Task: estimate the DFT-PBEsol result for Ni<sub>2</sub>CaF<sub>6</sub> (C2/m).
Answer: volume 12.6 Å³/atom